compound, symmetry, system, functional, result
"Si(110), with one H on each top Si atom, then modified (added HCl: 0.8 per nm²)", -, "recoil ejection of SiCl from the surface, kick along the outward normal to the group SiCl as a whole, which has 3 Si-Si bonds to the surface and whose Si lies 2.59 Å below the highest atom, 1.25 nm² cell at 0 K", DFT (r2SCAN), "mean Si-Si anchoring bond length, pre-kick 2.34 Å; initial Si-Cl bond length within the group 2.09 Å; pre-recoil total Bader charge of the fragment -0.18 e"
4H-SiC, P63mc, "S on C's site next to vanadium (V, which isn't a vacancy) on Si's site, 4H polytype, charge +3, on the C site with 4 Si at 1.89 Å and the Si site with 4 C at 1.88 to 1.89 Å", DFT (r2SCAN), "3-atom average of the C net atomic charge (Bader) at 2.2 Å from the defect center -2.27 e; 3-atom average of the Si net atomic charge (Bader) at 2.9 Å from the defect center 2.71 e; mean Bader charge on the 4 C atoms in the lower-valued of 2 groups at 3.4 Å from the defect centre -2.72 e; partial charge q from Bader analysis of one C atom 3.4 Å away from the defect center, the higher in signed value of 2 types there -2.59 e; 3-atom average of the Si net atomic charge (Bader) at 3.5 Å from the defect center 2.70 e"